DFT results

According to DFT-HSE06, an Al atom (bonded to 3 O at 1.70 to 1.81 Å and 1 N at 1.86 Å; bonded to the added N; 2.0 Å into the amorphous Al2O3 from the interface) at an O vacancy with added N (charge 0; spin moment 1 μB; 1.4 Å into the amorphous Al2O3 from the interface) in a stack of amorphous Al2O3 on amorphous InGaZnO4 (remark: one small model of the interface) has an intrinsic-atomic-orbital (IAO) charge of Al (ground state) of 1.29 e.